Computed values

LDA run on In3Sb3Se4S2Te3, 2D sheet (remark: doubtful) finished: ionization potential = 5.90 eV
LDA run on GaAlP2 in P3m1, (11-20) surface, 5.8 Å film finished: ionization potential = 5.89 eV